{"compound": "IGZO", "space_group": "P2/m", "method": "a calculation of effective masses (r2SCAN on HSE06's structure, without spin-orbit coupling)", "lowest hole effective mass in any crystal direction [m_0]": 1.08, "effective hole mass mh* along the direction of largest mass [m_0]": 6.93, "splitting between the top two valence bands at the VBM [eV]": 0.71, "minimum energy separation to the next conduction band for states near the CBM [eV]": 2.96, "smallest energy separation to the next band among states near the valence band maximum [eV]": 0.39}
{"compound": "aluminium antimonate", "space_group": "P2/c", "method": "a calculation of effective masses (r2SCAN on HSE06's structure, without spin-orbit coupling)", "lowest hole effective mass in any crystal direction [m_0]": 1.31, "effective hole mass mh* along the direction of largest mass [m_0]": 9.97, "splitting between the top two valence bands at the VBM [eV]": 0.38, "minimum energy separation to the next conduction band for states near the CBM [eV]": 2.68, "smallest energy separation to the next band among states near the valence band maximum [eV]": 0.08}
{"compound": "cubic perovskite strontium metagermanate", "method": "a calculation of effective masses (r2SCAN on HSE06's structure, without spin-orbit coupling)", "lowest hole effective mass in any crystal direction [m_0]": 1.71, "effective hole mass mh* along the direction of largest mass [m_0]": 1.71, "splitting between the top two valence bands at the VBM [eV]": 0.00, "minimum energy separation to the next conduction band for states near the CBM [eV]": 5.00, "smallest energy separation to the next band among states near the valence band maximum [eV]": 0.00}
{"compound": "LuHgSeI", "space_group": "Cmcm", "method": "r2SCAN+D4", "lowest hole effective mass in any crystal direction [m_0]": 0.24, "splitting between the top two valence bands at the VBM [eV]": 1.02, "conduction-band effective mass ratio in the layer plane (heaviest to lightest direction)": 4.5, "conduction-band effective mass in the lightest intralayer direction [m_0]": 0.29}
{"compound": "Na3La3Sn2Se8", "space_group": "C2", "method": "a calculation of effective masses (r2SCAN on HSE06's structure, without spin-orbit coupling)", "lowest hole effective mass in any crystal direction [m_0]": 0.17, "effective hole mass mh* along the direction of largest mass [m_0]": 45.73, "splitting between the top two valence bands at the VBM [eV]": 0.44, "minimum energy separation to the next conduction band for states near the CBM [eV]": 0.06, "smallest energy separation to the next band among states near the valence band maximum [eV]": 0.31, "energy of the lowest opposite-spin conduction state above the conduction band minimum [eV]": 0.00}
{"compound": "double perovskite Ba₂ZnMoO₆", "method": "a calculation of effective masses (r2SCAN on HSE06's structure, without spin-orbit coupling)", "lowest hole effective mass in any crystal direction [m_0]": 1.04, "effective hole mass mh* along the direction of largest mass [m_0]": 1.04, "splitting between the top two valence bands at the VBM [eV]": 0.36, "minimum energy separation to the next conduction band for states near the CBM [eV]": 0.66, "smallest energy separation to the next band among states near the valence band maximum [eV]": 0.00}
{"compound": "YInTeO₆", "space_group": "P321", "method": "DFT (r2SCAN)", "lowest hole effective mass in any crystal direction [m_0]": 8.46, "effective hole mass mh* along the direction of largest mass [m_0]": 18.92, "density of states effective mass of holes mdh [m_0]": 18.93, "splitting between the top two valence bands at the VBM [eV]": 0.08, "smallest energy separation to the next band among states near the valence band maximum [eV]": 0.00, "energy separation between the VBM and the opposite-spin valence band edge [eV]": 0.00}
{"compound": "ZrNCl", "space_group": "R-3m", "method": "r2SCAN+D4", "lowest hole effective mass in any crystal direction [m_0]": 1.11, "effective hole mass mh* along the direction of largest mass [m_0]": 1.25, "splitting between the top two valence bands at the VBM [eV]": 1.61, "average in-plane electron effective mass [m_0]": 0.54}
{"compound": "LuZn₃N₃", "space_group": "P6₃/mmc", "method": "a calculation of effective masses (r2SCAN on HSE06's structure, without spin-orbit coupling)", "lowest hole effective mass in any crystal direction [m_0]": 0.60, "effective hole mass mh* along the direction of largest mass [m_0]": 3.31, "splitting between the top two valence bands at the VBM [eV]": 0.00, "minimum energy separation to the next conduction band for states near the CBM [eV]": 1.10, "smallest energy separation to the next band among states near the valence band maximum [eV]": 0.00, "mean m* of the heavier charge carrier (r²SCAN) [m_0]": 0.83}
{"compound": "SnP2S6", "space_group": "R3", "method": "a calculation of effective masses (r2SCAN on HSE06's structure, without spin-orbit coupling)", "lowest hole effective mass in any crystal direction [m_0]": 0.97, "splitting between the top two valence bands at the VBM [eV]": 0.09, "minimum energy separation to the next conduction band for states near the CBM [eV]": 2.24, "smallest energy separation to the next band among states near the valence band maximum [eV]": 0.04, "mean m* of the heavier charge carrier (r²SCAN) [m_0]": 1.46}
{"compound": "magnesium orthotellurate", "space_group": "R3", "method": "a calculation of effective masses (r2SCAN on HSE06's structure, without spin-orbit coupling)", "lowest hole effective mass in any crystal direction [m_0]": 6.88, "effective hole mass mh* along the direction of largest mass [m_0]": 7.62, "splitting between the top two valence bands at the VBM [eV]": 0.15, "smallest r²SCAN direct gap between the first and second conduction bands near the band edge [eV]": 4.40, "smallest energy separation to the next band among states near the valence band maximum [eV]": 0.00}
{"compound": "CsAgTe", "space_group": "Pnma", "method": "a calculation of effective masses (r2SCAN on HSE06+D3's structure, without spin-orbit coupling)", "lowest hole effective mass in any crystal direction [m_0]": 0.31, "effective hole mass mh* along the direction of largest mass [m_0]": 0.88, "splitting between the top two valence bands at the VBM [eV]": 0.16, "minimum energy separation to the next conduction band for states near the CBM [eV]": 0.13, "smallest energy separation to the next band among states near the valence band maximum [eV]": 0.10}
{"compound": "cadmium metasilicate", "space_group": "R3̄", "method": "a calculation of effective masses (r2SCAN on HSE06's structure, without spin-orbit coupling)", "lowest hole effective mass in any crystal direction [m_0]": 2.40, "effective hole mass mh* along the direction of largest mass [m_0]": 2.50, "splitting between the top two valence bands at the VBM [eV]": 0.45, "minimum energy separation to the next conduction band for states near the CBM [eV]": 4.28, "smallest energy separation to the next band among states near the valence band maximum [eV]": 0.00}
{"compound": "Sr₃PbSe₂S₂", "space_group": "I4/mmm", "method": "a calculation of effective masses (r2SCAN on HSE06's structure, without spin-orbit coupling)", "lowest hole effective mass in any crystal direction [m_0]": 0.17, "splitting between the top two valence bands at the VBM [eV]": 1.02, "minimum energy separation to the next conduction band for states near the CBM [eV]": 0.04, "smallest energy separation to the next band among states near the valence band maximum [eV]": 0.94, "energy of the lowest opposite-spin conduction state above the conduction band minimum [eV]": 0.00, "energy separation between the VBM and the opposite-spin valence band edge [eV]": 0.00}
{"compound": "KBaSb", "space_group": "P-62m", "method": "a calculation of effective masses (r2SCAN on HSE06's structure, without spin-orbit coupling)", "lowest hole effective mass in any crystal direction [m_0]": 0.195, "effective hole mass mh* along the direction of largest mass [m_0]": 2.538, "splitting between the top two valence bands at the VBM [eV]": 0.30, "heaviest directional mass among electrons and holes [m_0]": 2.54}
{"compound": "monoclinic disilver carbonate", "method": "a calculation of effective masses (r2SCAN on HSE06's structure, without spin-orbit coupling)", "lowest hole effective mass in any crystal direction [m_0]": 0.85, "splitting between the top two valence bands at the VBM [eV]": 1.34, "smallest r²SCAN direct gap between the first and second conduction bands near the band edge [eV]": 1.60, "smallest energy separation to the next band among states near the valence band maximum [eV]": 0.81, "energy of the lowest opposite-spin conduction state above the conduction band minimum [eV]": 0.00, "energy separation between the VBM and the opposite-spin valence band edge [eV]": 0.00}
{"compound": "PbTeO3", "space_group": "R3m", "method": "a calculation of effective masses (r2SCAN on HSE06's structure, without spin-orbit coupling)", "lowest hole effective mass in any crystal direction [m_0]": 0.33, "effective hole mass mh* along the direction of largest mass [m_0]": 0.59, "splitting between the top two valence bands at the VBM [eV]": 1.92, "minimum energy separation to the next conduction band for states near the CBM [eV]": 0.34, "smallest energy separation to the next band among states near the valence band maximum [eV]": 1.83}
{"compound": "LiSi(CN2)N", "space_group": "P3m1", "method": "a calculation of effective masses (r2SCAN on HSE06's structure, without spin-orbit coupling)", "lowest hole effective mass in any crystal direction [m_0]": 2.06, "splitting between the top two valence bands at the VBM [eV]": 0.00, "smallest r²SCAN direct gap between the first and second conduction bands near the band edge [eV]": 2.21, "smallest energy separation to the next band among states near the valence band maximum [eV]": 0.00}
{"compound": "GaSiSe", "space_group": "R-3m", "method": "a calculation of effective masses (r2SCAN on HSE06+D3's structure, without spin-orbit coupling)", "lowest hole effective mass in any crystal direction [m_0]": 0.11, "effective hole mass mh* along the direction of largest mass [m_0]": 1.04, "splitting between the top two valence bands at the VBM [eV]": 0.68, "minimum energy separation to the next conduction band for states near the CBM [eV]": 0.26, "smallest energy separation to the next band among states near the valence band maximum [eV]": 0.58}
{"compound": "chalcopyrite AgAlSe2", "space_group": "I-42d", "method": "a calculation of effective masses (r2SCAN on HSE06's structure, without spin-orbit coupling)", "lowest hole effective mass in any crystal direction [m_0]": 1.11, "effective hole mass mh* along the direction of largest mass [m_0]": 1.49, "splitting between the top two valence bands at the VBM [eV]": 0.26, "minimum energy separation to the next conduction band for states near the CBM [eV]": 1.09, "smallest energy separation to the next band among states near the valence band maximum [eV]": 0.19, "mean m* of the heavier charge carrier (r²SCAN) [m_0]": 1.34}
{"compound": "CrVO4-type gallium(III) phosphate", "method": "a calculation of effective masses (r2SCAN on HSE06's structure, without spin-orbit coupling)", "lowest hole effective mass in any crystal direction [m_0]": 0.99, "effective hole mass mh* along the direction of largest mass [m_0]": 2.79, "splitting between the top two valence bands at the VBM [eV]": 0.58, "minimum energy separation to the next conduction band for states near the CBM [eV]": 3.70, "smallest energy separation to the next band among states near the valence band maximum [eV]": 0.49}
{"compound": "Li2Mg2O3", "space_group": "P-3m1", "method": "a calculation of effective masses (r2SCAN on HSE06's structure, without spin-orbit coupling)", "lowest hole effective mass in any crystal direction [m_0]": 1.68, "effective hole mass mh* along the direction of largest mass [m_0]": 18.47, "splitting between the top two valence bands at the VBM [eV]": 0.00, "minimum energy separation to the next conduction band for states near the CBM [eV]": 2.58, "smallest energy separation to the next band among states near the valence band maximum [eV]": 0.00}
{"compound": "Ca₃PbS₄", "space_group": "Pmmm", "method": "a calculation of effective masses (r2SCAN on HSE06's structure, without spin-orbit coupling)", "lowest hole effective mass in any crystal direction [m_0]": 0.188, "effective hole mass mh* along the direction of largest mass [m_0]": 1.099, "splitting between the top two valence bands at the VBM [eV]": 1.43}
{"compound": "lanthanum(III) iodide", "space_group": "Cmcm", "method": "a calculation of effective masses (r2SCAN on HSE06+D3's structure, without spin-orbit coupling)", "lowest hole effective mass in any crystal direction [m_0]": 0.29, "effective hole mass mh* along the direction of largest mass [m_0]": 1.51, "splitting between the top two valence bands at the VBM [eV]": 0.40, "minimum energy separation to the next conduction band for states near the CBM [eV]": 0.27, "smallest energy separation to the next band among states near the valence band maximum [eV]": 0.31, "energy of the lowest opposite-spin conduction state above the conduction band minimum [eV]": 0.00}
{"compound": "RbCaI₃", "space_group": "Pnma", "method": "DFT (r2SCAN)", "lowest hole effective mass in any crystal direction [m_0]": 4.07, "effective hole mass mh* along the direction of largest mass [m_0]": 5.68, "density of states effective mass of holes mdh [m_0]": 6.39, "splitting between the top two valence bands at the VBM [eV]": 0.01, "smallest energy separation to the next band among states near the valence band maximum [eV]": 0.00, "energy separation between the VBM and the opposite-spin valence band edge [eV]": 0.00}
{"compound": "LaSnSbO₆", "space_group": "P312", "method": "a calculation of effective masses (r2SCAN on HSE06's structure, without spin-orbit coupling)", "lowest hole effective mass in any crystal direction [m_0]": 3.20, "effective hole mass mh* along the direction of largest mass [m_0]": 5.12, "splitting between the top two valence bands at the VBM [eV]": 0.42, "minimum energy separation to the next conduction band for states near the CBM [eV]": 1.40, "smallest energy separation to the next band among states near the valence band maximum [eV]": 0.04}
{"compound": "PbSiO₄", "space_group": "I4₁/amd", "method": "a calculation of effective masses (r2SCAN on HSE06's structure, without spin-orbit coupling)", "lowest hole effective mass in any crystal direction [m_0]": 2.51, "effective hole mass mh* along the direction of largest mass [m_0]": 7.64, "splitting between the top two valence bands at the VBM [eV]": 0.14, "minimum energy separation to the next conduction band for states near the CBM [eV]": 1.93, "smallest energy separation to the next band among states near the valence band maximum [eV]": 0.11}
{"compound": "NaInSeS", "space_group": "R3m", "method": "a calculation of effective masses (r2SCAN on HSE06's structure, without spin-orbit coupling)", "lowest hole effective mass in any crystal direction [m_0]": 1.13, "effective hole mass mh* along the direction of largest mass [m_0]": 19.89, "splitting between the top two valence bands at the VBM [eV]": 0.00, "smallest r²SCAN direct gap between the first and second conduction bands near the band edge [eV]": 2.59, "smallest energy separation to the next band among states near the valence band maximum [eV]": 0.00, "energy of the lowest opposite-spin conduction state above the conduction band minimum [eV]": 0.00}
{"compound": "SbAsO₃", "space_group": "R3m", "method": "a calculation of effective masses (r2SCAN on HSE06's structure, without spin-orbit coupling)", "lowest hole effective mass in any crystal direction [m_0]": 0.43, "effective hole mass mh* along the direction of largest mass [m_0]": 3.44, "splitting between the top two valence bands at the VBM [eV]": 1.64, "minimum energy separation to the next conduction band for states near the CBM [eV]": 0.57, "smallest energy separation to the next band among states near the valence band maximum [eV]": 1.55}
{"compound": "CdZnSi₂As₄", "space_group": "P222₁", "method": "a calculation of effective masses (r2SCAN on HSE06's structure, without spin-orbit coupling)", "lowest hole effective mass in any crystal direction [m_0]": 0.22, "effective hole mass mh* along the direction of largest mass [m_0]": 0.48, "splitting between the top two valence bands at the VBM [eV]": 0.23, "minimum energy separation to the next conduction band for states near the CBM [eV]": 0.10, "smallest energy separation to the next band among states near the valence band maximum [eV]": 0.16, "energy of the lowest opposite-spin conduction state above the conduction band minimum [eV]": 0.00}
{"compound": "CaThN2", "space_group": "I41/amd", "method": "a calculation of effective masses (r2SCAN on HSE06's structure, without spin-orbit coupling)", "lowest hole effective mass in any crystal direction [m_0]": 0.67, "effective hole mass mh* along the direction of largest mass [m_0]": 4.39, "splitting between the top two valence bands at the VBM [eV]": 0.00, "minimum energy separation to the next conduction band for states near the CBM [eV]": 1.99, "smallest energy separation to the next band among states near the valence band maximum [eV]": 0.00}
{"compound": "InGeSbO₆", "space_group": "P312", "method": "a calculation of effective masses (r2SCAN on HSE06's structure, without spin-orbit coupling)", "lowest hole effective mass in any crystal direction [m_0]": 1.65, "effective hole mass mh* along the direction of largest mass [m_0]": 17.39, "splitting between the top two valence bands at the VBM [eV]": 0.54, "smallest r²SCAN direct gap between the first and second conduction bands near the band edge [eV]": 4.45, "smallest energy separation to the next band among states near the valence band maximum [eV]": 0.02}